## non-crystalline Al₂O₃ with 7.2 surface OH groups per square nanometer, reaction O-H* + SiMe3(OMe) → O-SiMe3* + MeOH (SiMe3(OMe) = methoxytrimethylsilane), at a gas pressure of 10 Pa, in a 1.11 nm² simulation cell
transition-state theory on rev-vdW-DF2//r²SCAN+rVV10 results
remark: this method missed its lab check on sticking probabilities; crowded by its periodic images; one patch of a glass that a learned potential made; the slab has a lower form
Arrhenius activation energy of the reaction from the adsorbed state (250 °C): 1.34 eV
log10 of the rate constant of the reaction from the adsorbed state in s⁻¹ (250 °C): -0.2
log10 of the reverse rate constant in s⁻¹ (250 °C): 6.6
log10 of the reaction probability per collision (250 °C): -10.4

## the gas-phase dissociative ionization e⁻ + SrF2 → SrF⁺ + F + 2 e⁻
B2GP-PLYP-D3(BJ)//ωB97X-D3(BJ) results
remark: not checked against measurements
thermochemical threshold energy at 0 K: 11.25 eV

## 4H-carborundum, Ni-for-Si substitution (NiSi), hexagonal Si site, spin moment 3 μB in charge state -1 and 2 μB in charge state -2
HSE06 hybrid DFT results
remark: such energies were too low in their lab check
vertical emission energy if radiative (electron capture at charge -1): 0.57 eV
vertical photoionization energy (electron release from charge -2): 1.17 eV
vertical emission energy if radiative (hole capture at charge -2): 1.97 eV
vertical photoionization energy (hole release from charge -1): 2.57 eV

## BHCl + F⁺ + 2e⁻ channel in the electron ionization of gas-phase BHFCl
ωB97M-V//ωB97X-D3(BJ) results
remark: not checked against measurements
thermochemical threshold energy at 0 K: 24.70 eV

## Mo(110) (clean surface), HfCl4 adsorbed on a full inhibitor layer of bis(dimethylamino)dimethylsilane (bound by SiMe2(NMe2)2 → SiC6H17N2* + ½ H2; 2.0 per nm²), less one molecule per cell,, in-plane cell area 1.54 nm²
optB88-vdW//r²SCAN+rVV10 results
remark: not checked against measurements
molecular adsorption energy (negative if bound): -2.74 eV

## neutral O atom interacting with a neutral Te atom in vacuum, putative electronic ground state
scalar-relativistic r²SCAN results
highest occupied orbital energy (0.2 Å apart): -7.68 eV
highest occupied orbital energy (0.25 Å apart): -7.44 eV
highest occupied orbital energy (0.3 Å apart): -6.86 eV
highest occupied orbital energy (0.35 Å apart): -5.41 eV
highest occupied orbital energy (0.4 Å apart): -3.32 eV
highest occupied orbital energy (0.45 Å apart): -4.05 eV

## bare Rh(111), surface Rh atom (bonded to 9 Rh, and to Sn of the adsorbate; level with the adsorbate-free surface's top heavy atom; one of 2 alike) beside intact adsorbed Sn(NMe2)4, coverage 1.01 per nm²
r²SCAN on r²SCAN+rVV10 geometries results
remark: partly dissociated, with a bond stretched by over 18%; at best metastable, as a reacted form is lower
Bader charge of Rh (ground state): -0.17 e
Bader charge of Rh (with the core hole, counting its charge): -0.26 e

## gas-phase reaction Al(C₂H₅)₃ + N₂H₄ → Al(NH₂NH)(C₂H₅)₂ + C₂H₆
CCSD(T)//ωB97X-D3(BJ) results
reaction enthalpy at 298 K: -115.9 kJ/mol

## Ru(0001) (clean surface), reaction HfCl4 → HfCl3* + Cl* at a full inhibitor layer of thiophene (bound by thiophene → C4H4S*; 2.5 per nm²), in-plane cell area 1.57 nm²
optB88-vdW//r²SCAN+rVV10 results
remark: not checked against measurements
reaction energy (from the separated reactants to the adsorbed products): -0.80 eV

## CaSi2 (space group R-3m), 0.2 at.% excess Si
PBEsol + dilute-defect thermodynamics results
remark: the same calculation in r2SCAN missed its lab check on diffusion in compounds; a lower path may exist
effective activation energy at 300 °C of diffusion by the Ca antisite-vacancy pair, formation plus migration (in the basal plane): 7.12 eV
effective activation energy at 300 °C of diffusion by the Si antisite-vacancy pair, formation plus migration (in the basal plane): 0.86 eV

## amorphous SiO2 with 4.1 OH per nm², band of the O-H stretch of hydrogen-bonded OH bonded to Si (the 2nd highest in wavenumber of 3 such; one mode per cell) at the reacting site before the step O-H* + O-Hf(C5H5)(NMe2)2* → (O)2Hf(C5H5)(NMe2)* + HNMe2 (earlier: HfCp(NMe2)3 binds at O-H and loses NMe2 as HNMe2), 1.5 nm² cell
r²SCAN+rVV10 results
remark: one small patch, and a learned potential made the glass
mean length of the stretching bonds: 0.979 Å
Cartesian force constant between the bond's two atoms (along the bond): 40.7 eV/Å²
hydrogen-bond length from H to O: 1.68 Å

## dissociative ionization of gaseous AsH by electron impact to form As⁺ + H + 2 e⁻
B2GP-PLYP-D3(BJ)//ωB97X-D3(BJ) results
remark: not checked against measurements; an atom's spin-orbit lowering may be too small
thermochemical threshold energy at 0 K: 12.36 eV

## c-elemental silicon, Fe–H complex (Feᵢ–Hᵢ), charge 0, spin 3/2, about Cs symmetry, nucleus: Fe with 9 Si at 2.39 to 2.88 Å, part of the defect and with the most spin
HSE06 hybrid DFT results
remark: transition-metal guests' couplings missed their lab check; the orbital term is left out, and may be large
isotropic ⁵⁷Fe hyperfine coupling a: -14.0 MHz
axial ⁵⁷Fe hyperfine coupling b (A∥ = a + 2b): -2.64 MHz

## bare TiN(100) versus amorphous SiO2 with 4.1 OH per nm², initial uptake of tricarbonyl(trimethylenemethane)ruthenium after the inhibitor (dimethylamino)trimethylsilane (100 Pa; a layer with a one-molecule gap in each cell wherever it stays), precursor at 10 Pa
transition-state theory on optB88-vdW//r²SCAN+rVV10 (no better than guessing on published processes) results
remark: r2SCAN+rVV10 missed its lab check on sticking probabilities; first steps on ideal surfaces, not a film's selectivity; one patch of a glass that a learned potential made; the limits are for a further step that takes 1 s or no time; the reference surface relaxed to a lower form; the slab has a lower form; this approach missed its lab check on selectivity; uptake on SiO2 is rough
lower limit of log10 of the uptake rate on TiN(100) over that on SiO2 (150 °C): 13.9
lower limit of log10 of the uptake rate on TiN(100) over that on SiO2 (250 °C): 8.8
upper limit of log10 of the uptake rate on TiN(100) over that on SiO2 (150 °C): 15.7
upper limit of log10 of the uptake rate on TiN(100) over that on SiO2 (250 °C): 15.2

## gas-phase dissociative ionization e⁻ + Hf(NMe2)3(NEtMe) → Hf(NMe2)3⁺ + NEtMe + 2 e⁻
B2GP-PLYP-D3(BJ)//ωB97X-D3(BJ) results
remark: not checked against measurements
thermochemical threshold energy at 0 K: 9.37 eV

## neutral C atom interacting with a neutral O atom in vacuum, lowest-lying state found, unrestricted orbitals
scalar-relativistic r²SCAN results
net number of unpaired spins (0.8 Å apart): 0.00
net number of unpaired spins (0.9 Å apart): 0.00
net number of unpaired spins (1 Å apart): 0.00

## a-InZnO (In:Zn = 1:3), O atom (neighbours Zn at 1.90 Å (which has 3 O), Zn at 1.96 Å (4 O), Zn at 2.07 Å (4 O), In at 2.23 Å (6 O); 2.18 Å from the defect) at an O vacancy (charge +1; the missing O was bonded to 1 In and 3 Zn; nearest metals Zn at 1.9 Å, Zn at 2.0 Å, Zn at 2.1 Å, In at 2.2 Å and Zn at 3.1 Å)
LAK on r²SCAN geometries results
remark: a learned potential made the glass; it may ionize in a larger cell; this form is never the stable one in HSE06
net s spin on the atom (in its PAW sphere): 0.005 electrons
net p spin on the atom (in its PAW sphere): 0.053 electrons

## a parallel bilayer of WSe2 sliding from AbA BcB to AbA CaC stacking, at -2% biaxial strain, sites lettered from the bottom, anions in capitals
r²SCAN+rVV10 results
remark: not checked against measurements
energy of a shear domain wall (Frenkel-Kontorova model): 0.937 eV/nm
energy of a tensile domain wall (Frenkel-Kontorova model): 1.470 eV/nm
width of a tensile domain wall (Frenkel-Kontorova model): 7.58 nm

## dissociation of adsorbed COH to adsorbed OH and C on the Si termination of PtSi(011) (cell with b < a < c)
harmonic transition-state theory on r²SCAN+rVV10//rev-vdW-DF2 results
remark: the same calculation in rev-vdW-DF2 missed its lab check on barriers; the surface itself rearranges
log10 of the forward rate constant in s⁻¹ (200 °C): -2.9
log10 of the forward rate constant in s⁻¹ (300 °C): -0.2
log10 of the forward rate constant in s⁻¹ (400 °C): 1.8

## gas-phase ion-pair formation e⁻ + SnF4(NMe3) → SnF4⁻ + NMe3⁺ + e⁻
PBE0-D3(BJ)//ωB97X-D3(BJ) results
remark: not checked against measurements
thermochemical threshold energy at 0 K: 6.48 eV

## Be-doped polar orthorhombic Hf₀.₅Zr₀.₅O₂ (Pca2₁) with Be on 3.12% of cation sites and charge-compensating vacancies on 1.56% of O sites, (111)-oriented film, ε = 0% (biaxial), one Zr₁₆Hf₁₅BeO₆₃ special quasirandom structure, monodomain, x1 along the long cell axis, x3 along P referenced to fluorite
r²SCAN+rVV10 results
clamped-ion piezoelectric constant e33: 0.58 C/m²
internal-strain part of the piezoelectric constant e33: -1.98 C/m²
clamped-ion elastic constant C33: 430 GPa

## O in place of one Mo atom 1.7 Å below the Si-terminated hexagonal MoSi2(10-11) surface, O relaxes off the site
rev-vdW-DF2 results
remark: this method missed its lab check on pure metals; metastable, as the impurity lies lower away from the site
substitution energy (O taken from gaseous H2O minus H2, Mo returned to solid Mo): 1.64 eV
segregation energy (from the like site 4.6 Å deep, negative if this site is favored): -1.38 eV

## second intermediate in the aqueous cleavage of the Si-C bond of Si(OSiH3)3-CH3 (a cluster model of a low-k organosilicate) by NH2O⁻, 3 further explicit waters, etchant at 1 mol/L, associative path; at this point: adduct
ωB97M-V/SMD//B3LYP-D4 results
Si-C Wiberg bond order (bond to the leaving group): 0.70
intrinsic atomic orbital charge on the central Si: 1.69 e
intrinsic atomic orbital charge on the leaving C: -0.89 e

## slab model of the orthorhombic Pca21 HfO₂ (011) surface (free-standing, 8 cation layers), polarized along c, with Cl⁻ and H⁺ adsorbed on the positive and negative surfaces respectively, each at a coverage of 1 per 37 Å²
HSE06 on r²SCAN+rVV10 geometries results
remark: not checked against measurements; rough, as the bare film leaves this phase
energy change from the bare film (per pair of charges put on the faces, taking up HCl, negative if favorable): -1.260 eV